Simulation summary

[SevenNet-l3i5 (machine-learned potential)] Co2Fe5Pd3 [P2/m] (remark: without LO-TO splitting): highest-frequency Γ mode without LO–TO splitting = 290 1/cm
[PET-OMat-S (machine-learned potential)] ZrPdAuTl [F-43m, cubic] (remark: without LO-TO splitting): highest-frequency Γ mode without LO–TO splitting = 109 1/cm